Formula  Space group  Theory  Energy of mixing from Bi2SbAsSeTe5 and In2SbAsSeTe5 in the Pm structure [meV/atom]
InBiSbAsSeTe5  Pm  PBE+D3(BJ)  -0.599